{"formula": "C₁₅H₂₂O₂", "sg": "C2", "xc": "r²SCAN + SOC", "SOC-induced valence-band spin splitting [meV]": 0.00, "spin splitting of the conduction band [meV]": 0.00}
{"formula": "C14H15N5O", "sg": "P-1", "xc": "r²SCAN + SOC", "SOC-induced valence-band spin splitting [meV]": 0.00, "spin-splitting coefficient α_VB [eV Å]": 0.00, "spin splitting of the conduction band [meV]": 0.00, "spin-splitting parameter α of the conduction band [eV Å]": 0.00}
{"formula": "Ga₂AlTe₃", "sg": "C2/m", "xc": "r²SCAN + SOC", "SOC-induced valence-band spin splitting [meV]": 0.00, "spin-splitting coefficient α_VB [eV Å]": 0.00, "spin splitting of the conduction band [meV]": 0.00, "spin-splitting parameter α of the conduction band [eV Å]": 0.00}
{"formula": "Rb₃HClF", "sg": "P2₁/m", "xc": "r²SCAN + SOC", "SOC-induced valence-band spin splitting [meV]": 0.00, "spin-splitting coefficient α_VB [eV Å]": 0.00, "spin splitting of the conduction band [meV]": 0.00, "spin-splitting parameter α of the conduction band [eV Å]": 0.00}
{"formula": "KGa(SeO₄)₂", "sg": "C2/m", "xc": "r²SCAN + SOC", "SOC-induced valence-band spin splitting [meV]": 0.00, "spin-splitting coefficient α_VB [eV Å]": 0.00, "spin splitting of the conduction band [meV]": 0.00, "spin-splitting parameter α of the conduction band [eV Å]": 0.00}
{"formula": "Bi₃SbTe₆", "sg": "R-3m", "xc": "r²SCAN + SOC", "SOC-induced valence-band spin splitting [meV]": 0.00, "spin-splitting coefficient α_VB [eV Å]": 0.00, "spin splitting of the conduction band [meV]": 0.00, "spin-splitting parameter α of the conduction band [eV Å]": 0.00}
{"formula": "hashemite (BaCrO₄)", "xc": "r²SCAN + SOC", "SOC-induced valence-band spin splitting [meV]": 0.00, "spin-splitting coefficient α_VB [eV Å]": 0.00, "spin splitting of the conduction band [meV]": 0.00, "spin-splitting parameter α of the conduction band [eV Å]": 0.00}
{"formula": "TlHgVO₅", "sg": "C2/c", "xc": "r²SCAN + SOC", "SOC-induced valence-band spin splitting [meV]": 0.00, "spin-splitting coefficient α_VB [eV Å]": 0.00, "spin splitting of the conduction band [meV]": 0.00, "spin-splitting parameter α of the conduction band [eV Å]": 0.00}
{"formula": "CsZn₄(BO₃)₃", "sg": "P2/c", "xc": "r²SCAN + SOC", "SOC-induced valence-band spin splitting [meV]": 0.00, "spin-splitting coefficient α_VB [eV Å]": 0.00, "spin splitting of the conduction band [meV]": 0.00, "spin-splitting parameter α of the conduction band [eV Å]": 0.00}
{"formula": "Ba3Ga3NbSi2O14", "sg": "P321", "xc": "r²SCAN + SOC", "SOC-induced valence-band spin splitting [meV]": 0.00, "spin splitting of the conduction band [meV]": 0.00}
{"formula": "C₈H₂₀AlN₃", "sg": "P-1", "xc": "r²SCAN + SOC", "SOC-induced valence-band spin splitting [meV]": 0.00, "spin-splitting coefficient α_VB [eV Å]": 0.00, "spin splitting of the conduction band [meV]": 0.00, "spin-splitting parameter α of the conduction band [eV Å]": 0.00}
{"formula": "Li₄P₄O₈N₄H₄·4H₂O", "sg": "P-1", "xc": "r²SCAN + SOC", "SOC-induced valence-band spin splitting [meV]": 0.00, "spin-splitting coefficient α_VB [eV Å]": 0.00, "spin splitting of the conduction band [meV]": 0.00, "spin-splitting parameter α of the conduction band [eV Å]": 0.00}